Simulation summary

Crystal  Space group  Case  Theory  Remark  Result
SrCu2B2O6  I4/mcm  neutral F interstitial, 44-atom cell, from the pure elements  HSE06  not the ground state; doubtful: it includes the strain energy of another functional's geometry  defect formation energy -0.69 eV
iron silicide (Fe₅Si₃)  P6₃/mcm  -  PBEsol+DMFT  -  largest lasting moment of a d shell in the paramagnet 0.889 μB; largest instantaneous moment of a d shell 1.911 μB